DFT results

| Formula | Space group | Case | Theory | Remark | Result |
|---|---|---|---|---|---|
| TaScPb2O6 | Pmm2 | - | HSE06 hybrid DFT | - | theoretical direct gap Eg,dir 3.839 eV |
| Mn4FeRu3Ni4Al4 | P-43m | - | r2SCAN meta-GGA | - | V/N 12.4 Å³/atom |
| NbTa2Hf9O3 | P-3m1 | uniaxial strain ∥ [0001]: -1.5% | r2SCAN meta-GGA | - | theoretical band gap Eg 0.00 eV |
| Cu2HgSnTe4 | I-42m | +1.5% biaxial strain in the (100) plane | r2SCAN meta-GGA | - | E_strain 2.246 meV per atom; mean biaxial stress (tension positive) 0.813 GPa |
| AuSi | P63/mmc | - | optB88-vdW | - | elastic stiffness constant C13 72.29 GPa; elastic stiffness constant C33 186.5 GPa; elastic stiffness constant C44 5.84 GPa; polycrystalline Poisson's ratio ν (Hill average) 0.428; longitudinal wave speed cL in a polycrystal 3.457 km/s; transverse sound velocity vt of the polycrystalline aggregate 1.228 km/s |
| PtLa4O8 | Cmmm | 1.5 GPa | HSE06+BSE | doubtful | ground-state direct-exciton binding energy 1.200 eV |
| Nb6MoRu | Pmmm | - | MACE-MPA-0 (machine-learned potential) | - | incompressibility 232 GPa |
| Ni2Pd2TiZr2As4 | Pm | +1.5% biaxial strain parallel to (001) | r2SCAN meta-GGA | - | distance from Ni to its farthest first-shell neighbor 2.861 angstrom; lattice strain Δd/d0 of the (001) planes -1.160 % |